tetragonal Be₄NaAs₃ (P4/mmm, no. 123) was studied in DFT (r2SCAN), where its electron effective mass m* equals 0.41 m_e.
monoclinic Sn₃ZnPb₂Se₆ (C2/m, no. 12) was studied in DFT (r2SCAN) (remark: doubtful), where its electron effective mass m* equals 0.18 m_e.
orthorhombic Ba₄SiGeO₈ (Pmn2₁, no. 31) was studied in r2SCAN+rVV10, where its electron effective mass m* equals 0.48 m_e.
monoclinic SrH₂PbO₂Br₂ (Cm, no. 8) was studied in PBEsol+D3(BJ), where its electron effective mass m* equals 0.47 m_e.
monoclinic VCu₂LiSeS₃ (Cm, no. 8) was studied in DFT (r2SCAN) (remark: doubtful), where its electron effective mass m* equals 2.91 m_e.
rhombohedral WCs₃O₃F₃ (R3, no. 146) was studied in MGGAC (remark: doubtful), where its electron effective mass m* equals 4.06 m_e.
rhombohedral BiInRb₂I₆ (R3, no. 146) was studied in DFT (PBEsol), where its electron effective mass m* equals 0.20 m_e.
rhombohedral MoY₆O₁₂ (R3̄, no. 148) was studied in HLE17 (remark: doubtful), where its electron effective mass m* equals 7.39 m_e.
Within DFT (LDA), rhombohedral H₆O₂ICl (R3m, no. 160) (remark: doubtful: it relaxed to a cell whose proportions differ from the given one's by over 8%) is found to have an electron effective mass m* of 1.21 m_e.
Within DFT (r2SCAN), orthorhombic BiCs₄AsSb₄ (Fmm2, no. 42) is found to have an electron effective mass m* of 1.63 m_e.
hexagonal CaBaOS (P6₃mc, no. 186) was studied in mTASK, where its electron effective mass m* equals 1.32 m_e.
Within DFT (r2SCAN), monoclinic In₂GaB₂As₅ (Cm, no. 8) (remark: doubtful) is found to have an electron effective mass m* of 0.24 m_e.
Within DFT (r2SCAN), rhombohedral BSiAsN₄ (R3, no. 146) (remark: doubtful) is found to have an electron effective mass m* of 0.67 m_e.
monoclinic SnZrHfS₆ (Cm, no. 8) was studied in rVV10, where its electron effective mass m* equals 0.59 m_e.
triclinic CaBr₂Cl₂ (P1̄, no. 2) was studied in optB88-vdW (remark: doubtful), where its electron effective mass m* equals 1.12 m_e.
Ba3Sc4O9 (R-3) was studied in r2SCAN+rVV10, where its electron effective mass m* equals 2.00 m_e.